| Crystal | System | Method | Result | observed |
|---|---|---|---|---|
| NbWS4 | sheet, +2% uniaxial strain in its plane, at right angles to a shortest lattice vector | PET-OMAD-S (machine-learned potential) | strain energy 3.454 meV atom⁻¹; uniaxial stress (tension positive) 1.830 N/m | - |
| paraelectric lithium niobate | - | HSE06+D3(BJ) | calculated E_g 3.96 eV | LiNbO3 (R3c): optical gap = 3.8 eV (single crystal, approximate, absorption edge at 330 nm) |